Q: What does r²SCAN give for CdAl4Sb2As2Se in No. 6 (remark: doubtful: it includes the strain energy of another functional's geometry)?
A: The energy of mixing from CdAl4As4Se and CdAl4Sb4Se in the R3m structure is 24.91 meV/atom.